Calculated properties

| Formula | Space group | System | Theory | Remark | Specific surface energy [J m⁻²] |
|---|---|---|---|---|---|
| K2S3 | Cmc21, #36 | (100) slab, 10.8-Å-thick slab | DFT-r2SCAN | - | 0.3 |
| NaMg2InSe4 | I-42m | (100) surface, 9.4 Å film | DFT-r2SCAN | - | 0.6 |
| TlIn4I5 | Immm, #71 | (100) slab, 9.6-Å-thick slab | DFT-r2SCAN | - | 0.1 |
| LaPdAuAg | R3m | (11-20) surface, 4.6 Å film | DFT-HSE06 | doubtful: it includes the strain energy of another functional's geometry | 0.9 |
| YPt2Si | Pnma, #62 | (100) slab, 10.9-Å-thick slab | BLYP | doubtful: it includes the strain energy of another functional's geometry | 1.3 |
| YbAg2Si2 | I4/mmm, #139 | (100) slab, 8.3-Å-thick slab | DFT-r2SCAN | - | 1.3 |
| MgZn2Te3 | I-4m2 | (100) surface, 8.7 Å film | DFT-r2SCAN | - | 0.3 |
| Au3In4Bi3 | P3m1, #156 | (11-20) slab, 6.7-Å-thick slab | HSE12 | doubtful: it includes the strain energy of another functional's geometry | 0.3 |